tetragonal Ag₂Al₈Ni₃Rh₃ (P4/mmm) by BEEF-vdW → volume 13.9 Å³/atom
CuHgTlTe3 (Cm) by r2SCAN → density 7.197 g/cm³, mean distance to the nearest neighbour 2.669 Å, lattice constant a 15.03 Å, lattice constant b 4.521 Å, lattice constant c 6.386 Å, β of the conventional cell 115.1 °